First-principles data

At the r2SCAN+rVV10 level, orthorhombic BaAg2SiS4 in I222 shows a shear modulus of 19 GPa and a Young's modulus of 50 GPa. According to DD-r2SCANH with spin-orbit coupling, monoclinic Li8Ba3Ca3Si4N12 in P2 has a calculated band gap of 3.7 eV. According to r2SCAN+rVV10, against HSE06's band edges, interstitial Ni in claudetite II (As2O3) in P21/c has a defect's donor level, below the conduction-band bottom of 2.45 eV, a defect's acceptor level, above the valence-band top of 3.76 eV and a defect's deepest level, from the nearer band edge of 2.45 eV. According to hybrid DFT (HSE06), tetragonal Ba3BN3 in P4/mmm has a calculated band gap of 1.4 eV. According to hybrid DFT (HSE06), monoclinic Ba2PaSb3 in C2/m has a calculated band gap of 1.0 eV. At the DFT (r2SCAN) level, trigonal BaZr27Bi18N18 in P3m1 shows a density of 8.00 g/cm³, a cohesive energy of 5.61 eV/atom and a states at Fermi level of 0.349 per eV per atom. According to DFT (r2SCAN), the (0001) surface of trigonal BaBiSbO6 in P312 has an ionization potential of 4.9 eV. According to DFT (r2SCAN), tetragonal Li3Zn4NbS8 in P-4 has a shear modulus of 20 GPa and a Young's modulus of 53 GPa. According to DFT (r2SCAN), monoclinic Ca4H5(NH)(NH2) in Cm has a magnetic moment of 0.0 μB/atom. At the DFT (r2SCAN) level, monoclinic MgZnSi2N4 in Pc shows a shear modulus of 120 GPa and a Young's modulus of 300 GPa. According to hybrid DFT (HSE06), Ni3Ga2Ge3O12 in C2/m has a calculated band gap of 3.2 eV. According to r2SCAN+rVV10, monoclinic Nb5S8 in C2/m has a density of 4.58 g/cm³, an energy above competing phases of 116 meV/atom, a cohesive energy of 5.73 eV/atom and a states at Fermi level of 0.43 per eV per atom. At the DFT (r2SCAN) level, the (10-11) surface of hexagonal Ta4Fe2Al in P6/mmm shows a surface energy of 2.7 J/m2. According to DFT (r2SCAN), the (310) surface of Hf in Im-3m (remark: perhaps lowered by a distortion) has a surface energy of 1.7 J/m2. At the hybrid DFT (HSE06) level, rhombohedral InTaF6 in R-3 shows a calculated band gap of 4.9 eV. According to r2SCAN+U, orthorhombic Fe3V2O8(AsO4) in Cmcm has a formation energy of -1.9 eV/atom.